DFT results

| crystal | symmetry | system | method | remark | paramagnetic DMFT electronic thermal conductivity at 600 K [W/mK] |
|---|---|---|---|---|---|
| tetragonal Gd₄Co₃Ga₁₆ | P4/mmm, tetragonal | - | r²SCAN+DMFT at 600 K with a fixed double counting | with mostly assumed scattering | 15.5 |
| Mo5Mn | P4/mmm | double counting: fixed, bands: r2scan, kelvin: 600 | r²SCAN+DMFT at 600 K with a fixed double counting | with mostly assumed scattering | 51.5 |
| MgIrO4 | P2/c | double counting: following, bands: r2scan, kelvin: 600 | r²SCAN+DMFT at 600 K | with mostly assumed scattering | 7.2 |
| LiCo6Ge6 | P6/mmm | - | r²SCAN+DMFT at 600 K with a fixed double counting | with mostly assumed scattering | 35.1 |
| rhombohedral Sc₂Ti₂N₃ | R3̄m, rhombohedral | double counting: following, bands: r2scan, kelvin: 600 | r²SCAN+DMFT at 600 K | with mostly assumed scattering | 19.2 |